BeB2C2 in Pmmn, Hg substituting for B (site 3 of 3), 1 in 16 by r²SCAN -> ΔE_sub 8.6 eV
In5Rh in I4/mcm, #140, Pb_In center (10-fold site), site fraction 1/20 by r²SCAN -> ΔE_sub 0.6 eV
Ga3N2Y7 in P2/m, #10, Si_Ga center (12-fold site), site fraction 1/6 by HSE -> ΔE_sub 0.3 eV
Rh4SiSnZn2 in P4/mmm, #123, Bi_Sn center, site fraction 1/4 by r²SCAN -> ΔE_sub 1.7 eV
AlIn2O6Sc in C2/m, #12, As_O center (3-fold site), site fraction 1/24 by r²SCAN -> ΔE_sub 6.5 eV
CdMg2O5Zn2 in Imm2, #44, Cu_Zn center (site 1 of 2), site fraction 1/10 by r²SCAN -> ΔE_sub 2.5 eV
MgS2Te2Zn3 in Pm, #6, P_S center (next to 1 Mg and 3 Zn), site fraction 1/8 by GGA-PBEsol -> ΔE_sub 1.8 eV
GeSi7Sn4 in P1, #1, Bi_Sn center (site 2 of 4), site fraction 1/12 by GAM (remark: doubtful: it includes the strain energy of another functional's geometry) -> ΔE_sub 0.8 eV
BPt in R-3m, #166, Ga_B center, site fraction 1/14 by HSE -> ΔE_sub 0.8 eV
Pb7Se4Te3 in Cm, #8, P_Se center (site 2 of 4), site fraction 1/12 by SevenNet-0 (machine-learned potential) -> ΔE_sub 1.5 eV
AlNO2Zn2 in Cmc21, #36, Pb_Al center, site fraction 1/6 by SCAN+rVV10 (remark: doubtful: it includes the strain energy of another functional's geometry) -> ΔE_sub 6.9 eV
S6Se4Sn4Zr in P3m1, #156, P_S center (site 4 of 6), site fraction 1/18 by N12 (remark: doubtful: it includes the strain energy of another functional's geometry) -> ΔE_sub 2.1 eV